Calculated properties

Within PBE, a freestanding sheet of SnSSe (remark: doubtful) is found to have an electron affinity of 5.80 eV.
Within PBEsol, RuCoPtSi6 in #107 is found to have a density of states N(E) averaged over approximately EF ± 0.2 eV of 0.398 states/eV per atom.
Within PBEsol, TaWN2 in #174 is found to have an enthalpy of formation of -0.72 eV atom⁻¹.
Within SCAN, AlGaAs2 in #8 (remark: doubtful: it includes the strain energy of another functional's geometry) is found to have a configurational energy relative to the ordered Cm structure containing 44% unlike pairs of 0.063 meV atom⁻¹.
Within PBE+U, MgCoMn3O8 in R-3m is found to have a maximum local spin moment of 3.200 Bohr magnetons.
Si3N4 (silicon nitride) in #227 (in the Ge3N4 lattice) was studied in PET-OMat-S (machine-learned potential), where its Voigt–Reuss–Hill shear modulus equals 141.1 GPa, its E_Hill equals 298.0 GPa, its stiffness matrix element C11 equals 222.5 GPa, its stiffness matrix element C12 equals 56.54 GPa, its stiffness matrix element C44 equals 201.3 GPa and its Hill-averaged Poisson ratio equals 0.056. Experimentally, unstrained Si3N4 (amorphous) has a Poisson's ratio of 0.27 (298 K). Experimentally, unstrained Si3N4 (β (hexagonal), P63/m) has a Young's modulus of 290 GPa. Experimentally, unstrained Si3N4 (β, P63/m) has a shear modulus of 126 GPa (ceramic, isotropic polycrystal).
Ru2Pt2GeSi3 in #6 was studied in SevenNet-0 (machine-learned potential), where its Voigt–Reuss–Hill shear modulus equals 33.81 GPa, its E_Hill equals 92.62 GPa, its Hill-averaged Poisson ratio equals 0.370, its longitudinal acoustic velocity (polycrystalline average) equals 3.964 km/s, its transverse acoustic velocity vT in polycrystalline form equals 1.803 km/s and its Debye temperature from elastic wave velocities equals 245.6 K.
Within PBE0@PBE, Cd3Se2Te in P3m1 is found to have a calculated direct gap Eg,dir of 1.565 eV.
Fe3Ag3Ga2 in #47 (+1.12% shear, axes [010] and [001]) was studied in PET-OMat-S (machine-learned potential), where its ΔE vs. the undeformed cell equals 0.314 meV atom⁻¹ and its σ_shear equals 0.592 GPa.
NiAs-type SnCu (uniaxially strained by +2.25% along [0001], zero transverse strain) was studied in PBE, where its density of states N(E) averaged over approximately EF ± 0.2 eV equals 0.345 states/eV per atom, its average Fermi velocity equals 10.87 10⁵ m/s and its longitudinal stress in uniaxial tension (+) or compression (−) equals 2.975 GPa.
Sr2CrTeO6 in #2 was studied in PBE+U, where its magnetic moment equals 0.00 μB/atom.
Within PBE+D3(BJ), LiHO in #26 is found to have an enthalpy of formation of -1.60 eV atom⁻¹. Experiment gives LiHO (tetragonal, P4/nmm) a formation enthalpy of -484.9 kJ/mol (298 K).
ZrNbN2 in #164 was studied in PBE, where its density of states N(E) averaged over approximately EF ± 0.4 eV equals 0.408 states/eV per atom.
Within r2SCAN, fcc aluminum (under an applied pressure of 1.5 GPa) is found to have a density of states N(E) averaged over approximately EF ± 0.2 eV of 0.342 states/eV per atom, an average Fermi velocity of 15.42 10⁵ m/s and a melting temperature of 1178 K. In experiments on Al (Fm-3m) at ambient pressure, the melting point is 660 °C (99% purity).
Within rev-vdW-DF2, FeZnTe2 in #115 is found to have a magnetic moment of 0.00 μB/atom.
LaScO3 (lanthanum scandate) in #11 was studied in RPBE, where its CBM effective mass equals 0.82 m0.